HfPt3S8 in C2/m, sheet, 1 layer by HISS → E_vac − E_VBM 7.2 eV
Cd₂Mg₂S₃Te in P3m1, (112̄0) face, 4.2 Å thick by LDA → E_vac − E_VBM 6.2 eV
CdRb₂SbH in P2₁/m, (010) face, 4.7 Å thick by PBEsol → E_vac − E_VBM 2.6 eV
Bi₂Mg₂Sr in C2/m, (110) face, 9.0 Å thick by PBEsol → E_vac − E_VBM 4.4 eV
At, substitutional Te impurity (Te_At) in a sheet, 1 out of 32 by LDA → E_vac − E_VBM 6.1 eV
rock-salt NaCl in Fm-3m, (001) surface, 8.4 Å film by PBEsol+D3(BJ) → E_vac − E_VBM 6.7 eV; vs experiment: NaCl (Fm-3m): ionisation energy 8.54 eV (photoelectric threshold)
GaKH₂ in Cmcm, (001) face, 9.0 Å thick by r2SCAN+D3(BJ)-ATM+SOC → E_vac − E_VBM 3.0 eV
PtSnO₄ in I4₁md, (110) face, 6.9 Å thick by HISS+SOC → E_vac − E_VBM 8.6 eV